compound & symmetry & system & theory & remark & result \\
\hline
Mg₂SeTe & #156 & pressure: 4.5 GPa & r2SCAN meta-GGA & without LO-TO splitting & highest zone-center phonon 334 cm-1 \\
Ba₂SnS₄ & #11 & - & PET-OMat-S (machine-learned potential) & - & highest zone-centre vibration of the computed cell 352.3 cm⁻¹ \\
Mg₄GeSiO₈ & #156 & - & DFT (PBEsol) & - & long-wavelength refractive index (mean over directions) 1.747; birefringence (extraordinary less ordinary index) 0.048 \\
LuAu₄Sn & #191 & - & DFT (PBEsol) & - & formation energy -0.43 eV/atom \\
Ba₂Y₂AgAuSe₂Te₄ & #38 & - & WC & - & theoretical smallest direct gap 1.081 eV \\
Sc₃As₂S & #71 & pressure: 5 GPa & r2SCAN meta-GGA & - & lowest optical phonon at the zone centre (negative if imaginary) 122.3 cm⁻¹ \\
MgNb₂Ir₃ & #123 & - & r2SCAN+D3(BJ)-ATM & - & volume 15.5 Å³/atom \\
Sc₃ZnO & #221 & - & r2SCAN meta-GGA & - & lattice constant a 4.346 Å; density 4.374 g/cm³; mean distance to the nearest neighbour 2.353 Å; mean distance from O to its 6 nearest neighbours 2.173 Å \\
La₆IrO₁₂ & #148 & - & DFT (PBEsol) & - & largest spin moment on one atom 1.131 μB \\
Li6PO5F & F-43m & - & AFQMC & - & cohesive energy 4.613 eV/atom \\
LiBaBi & #187 & - & DFT (PBEsol) & - & hole mass (harmonic mean over directions) 0.077 m_e; shear modulus (Hill average) 19.92 GPa; Young's modulus (Hill average) 48.62 GPa; elastic constant C11 62.58 GPa; elastic constant C12 16.46 GPa \\
ZnIn₂GeO₆ & #146 & - & DFT-LDA & - & hole mass (harmonic mean over directions) 1.877 m_e \\